{"formula": "SiH2 adsorbed on bare Ru(0001)", "case": "coverage 0.99 per nm², reacted: split into SiH (on Ru) and H (on Ru), 1 Si-H bond opened", "xc": "vdW-DF2", "remark": "the same calculation in r2SCAN+rVV10 missed its lab check; other products may be lower", "reaction energy for chemisorption from the gas, with reaction at the surface (negative = exothermic) [eV]": -3.61}
{"formula": "the gas-phase reaction GaH2Et → GaH2 + Et", "xc": "CCSD(T)//PBE0-D3(BJ)", "remark": "not checked against measurements", "DH_298 (bond dissociation enthalpy) [kJ mol⁻¹]": 300.8}
{"formula": "SiIOC(CH₃)(CHC(CH₃)(O)) adsorbed at the Co/Si-terminated (100) face of CoSi", "xc": "RPBE//rev-vdW-DF2", "remark": "the same calculation in rev-vdW-DF2 missed its lab check; close to its periodic image, so may depend on the cell's size", "formation energy relative to CH₄(g), H₂O(g), SiH₄(g), HI(g) and H₂(g) [eV]": 4.61}
{"formula": "gas-phase reaction ScCl3(PMe3) → ScCl3 + PMe3", "xc": "a collision-limit estimate on PBE0-D3(BJ)", "remark": "not checked against measurements", "log10 of the upper-bound first-order rate constant (s⁻¹) in the high-pressure limit at 200 °C": 0.7, "log10 of the upper-bound first-order rate constant (s⁻¹) in the high-pressure limit at 300 °C": 3.8, "log10 of the upper-bound first-order rate constant (s⁻¹) in the high-pressure limit at 400 °C": 6.0}
{"formula": "the gas-phase dissociative ionization e⁻ + AlCl → Al + Cl⁺ + 2 e⁻", "xc": "ωB97M-V//ωB97X-D3(BJ)", "remark": "not checked against measurements", "thermodynamic threshold (T = 0 K) [eV]": 18.29}
{"formula": "gas-phase reaction ZnMePh → ZnMe + Ph", "xc": "a collision-limit estimate on PBE0-D3(BJ)", "remark": "not checked against measurements", "log10 of the upper-bound first-order rate constant (s⁻¹) in the high-pressure limit at 200 °C": -17.8, "log10 of the upper-bound first-order rate constant (s⁻¹) in the high-pressure limit at 300 °C": -11.4, "log10 of the upper-bound first-order rate constant (s⁻¹) in the high-pressure limit at 400 °C": -6.9}
{"formula": "Ti-alloyed polar Pca2₁ Hf₀.₅Zr₀.₅O₂ with Ti on 6.25% of cation sites", "case": "clamped to the polar phase's (001) plane at 0% biaxial strain, in its own lowest orientation, one quasi-random Hf15Zr15Ti2O64 cell", "xc": "r²SCAN+rVV10", "Q_Bader(Ti), mean [e]": 2.36, "Q_Bader(Hf), mean [e]": 2.73, "Q_Bader(Zr), mean [e]": 2.69, "Q_Bader(O), mean [e]": -1.34}
{"formula": "gas-phase reaction SiH3Cl + H2O → SiH2Cl(OH) + H2", "xc": "r²SCAN-D4//PBE0-D3(BJ)", "remark": "not checked against measurements; the barrier from the reactants' complex may be much higher", "enthalpy of activation, ΔH‡, at T = 298 K for a single step, with separated reactants as the zero of enthalpy [kJ mol⁻¹]": 112.8}